Simulation summary

tetragonal Ba4Co6O16W in No. 119 / PBE+U / formation energy -2.05 eV/atom
β-HgS / PBE+D3(BJ) / formation energy -0.22 eV/atom [measured: formation enthalpy = -53.6 kJ/mol, or -0.278 eV/atom (metacinnabar, 298 K)]
orthorhombic NbO4Zr in No. 59 / LDA / formation energy -3.33 eV/atom
tetragonal AsBaCa2P in No. 99 / PET-OMat-S+D3(BJ) (machine-learned potential) / formation energy -1.00 eV/atom
rhombohedral LiZn in No. 166 / PET-MAD-S 1.6 (machine-learned potential) / formation energy -0.12 eV/atom
GeSi3C in C2/m / PBE / formation energy 0.29 eV/atom
tetragonal O2Si in No. 141 / LDA (remark: doubtful: it includes the strain energy of another functional's geometry) / formation energy -2.98 eV/atom [measured: O2Si (phase not stated): formation enthalpy = -911 kJ/mol]
tetragonal As2CuMnSr in No. 119 / r2SCAN / formation energy -0.77 eV/atom
InAgO in C2/m / PBEsol / formation energy -0.41 eV/atom
monoclinic CoRu in No. 8 / PET-OMat-S (machine-learned potential) / formation energy 0.18 eV/atom
zinc-blende AlP in F-43m / r2SCAN / formation energy -0.75 eV/atom [measured: formation enthalpy = -166.5 kJ/mol (single crystal, 298 K)]
monoclinic AsCd2O7V in No. 12, ordered, space group C2/m, 100% unlike pairs / LDA / formation energy -1.82 eV/atom